zinc-blende GaAs, copper atom occupying a gallium lattice site adjacent to antisite gallium on the arsenic sublattice
functional: HSE06
remark: Cu_Ga–Ga_As can rearrange into a lower defect
binding energy E_b (positive if bound) for Fermi energy at mid-gap: 0.90 eV
binding energy E_b (positive if bound) for Fermi energy at the conduction band edge: -0.40 eV
binding energy E_b (positive if bound) for neutral defects: 1.56 eV

B20 RuGe [P213], B on Ge's site, in the growth that favours it most
functional: r²SCAN with HSE06 band edges
formation energy at the VBM for charge state 0: 1.73 eV
formation energy at the VBM for charge state -1: 1.74 eV